[DFT (PBE)] lanthanum yttrium zirconium oxide (LaYZr2O7) [Imma, orthorhombic] (remark: doubtful: the cell and its end members may not have kept one structure): mixing energy relative to La2Zr2O7 and Y2Zr2O7 in the Fd-3m structure = 3.308 meV per atom